DFT results

WC (space group P-6m2), free-standing 1.77 nm thick (10-10) film, 14 atomic layers, unlike faces with the top one C-terminated, 300 K, current along [0001], by projection on atomic spheres | r2SCAN meta-GGA (remark: magnetic here, unlike the bulk, perhaps spuriously; functionals differ widely on its moments; another spin state competes) | G$_{layer}$/G$_{total}$ (ballistic, layer 7 from the top, C) 0.9 % | G$_{layer}$/G$_{total}$ (ballistic, layer 8 from the top, W) 4.2 % | G$_{layer}$/G$_{total}$ (ballistic, layer 9 from the top, C) 0.7 % | G$_{layer}$/G$_{total}$ (ballistic, layer 10 from the top, W) 5.2 % | G$_{layer}$/G$_{total}$ (ballistic, layer 11 from the top, C) 1.3 % | G$_{layer}$/G$_{total}$ (ballistic, layer 12 from the top, W) 9.2 %
dimethylaluminium chloride on Si(110) terminated by one H per top-layer Si atom, coverage 0.80 per nm², intact | ωB97M-V//r²SCAN+rVV10 (remark: not checked against measurements; counts from the monomer, though the vapour can be largely dimers) | electronic adsorption energy ΔE$_{ads}$, exothermic negative -0.54 eV
the reaction cyclo[C(CH3)(NCH3)N(CH3)SiH]* → cyclo[C(CH3)(NCH3)N(CH3)Si]* + H* on Ir(111) | rev-vdW-DF2 | r(Si···H) of the scissile bond in the transition structure 1.57 Å | transition-state imaginary-mode wavenumber with immobile slab atoms, sign dropped 510 1/cm | net atomic Bader charges summed over the adsorbate in the transition state 0.56 e | zero-point energy contribution to the forward activation barrier -0.07 eV
reaction Ti(N(CH3)2)2Cl* + AlH(CH3)2Cl* → Ti(N(CH3)2)2(CH3)Cl* + AlH(CH3)Cl* on Al-terminated γ-TiAl(110) | rev-vdW-DF2 (remark: a lower path, on which other bonds change too, may exist; the barrier may be far too high, as the path may not begin at the reactant's lowest pose) | r(Al···C) of the scissile bond in the transition structure 2.85 Å | Ti-C bond length in the transition state (forming bond) 2.23 Å | transition-state imaginary-mode wavenumber with immobile slab atoms, sign dropped 173 1/cm | net atomic Bader charges summed over the adsorbate in the transition state -1.51 e | zero-point energy contribution to the forward activation barrier 0.06 eV